* monoclinic PdMnSeS₃ [Cm], under uniaxial strain of -0.8% in the [010] direction: r2SCAN+rVV10 a-axis length 12.45 angstrom, b 3.463 angstrom, c-axis length 6.036 angstrom, crystallographic density D_x 4.879 g/cm³, mean NN distance 2.366 angstrom, minimum first-shell distance around Pd 2.385 angstrom
* tetragonal Sr₂Zn₃Al₅ intermetallic [P4̄m2], +3% biaxial strain parallel to (110): DFT (r2SCAN) a-axis length 4.365 angstrom, c-axis length 11.49 angstrom, crystallographic density D_x 3.845 g/cm³, mean NN distance 2.785 angstrom, minimum first-shell distance around Al 2.631 angstrom, maximum distance from Al to its first-shell neighbors 2.717 angstrom